## unsupported (010) thin film of brookite-phase TiO2 with 6 cation layers, top and bottom surfaces each with 2 HF added per 47 Å², Miller indices of the 9.2 × 5.4 × 5.1 Å cell
LDA on r2SCAN+rVV10 geometries results
remark: not checked against measurements; sensitive to the arrangement of H
abs(E_vac(top face) − E_vac(bottom face)): 0.39 eV

## freestanding rutile-type SnO2 (P42/mnm) nanosheet with (110) faces and a thickness of 4 cation layers, 2 by 1 cell, each surface having taken up 2 HF for every 43 Å²
LDA on r2SCAN+rVV10 geometries results
remark: not checked against measurements; sensitive to the arrangement of H
abs(E_vac(top face) − E_vac(bottom face)): 0.00 eV

## free-standing (112) slab of tetragonal (P42/nmc) Hf0.5Zr0.5O2 with 8 cation layers, cations ordered in alternating Hf and Zr planes, 2 H2O added to each face of the 37 Å² surface cell, Miller indices for a 3.6 × 3.6 × 5.2 Å cell
LDA on r2SCAN+rVV10 geometries results
remark: not checked against measurements; it may have no barrier to the lower form; sensitive to the arrangement of H; only metastable
abs(E_vac(top face) − E_vac(bottom face)): 0.37 eV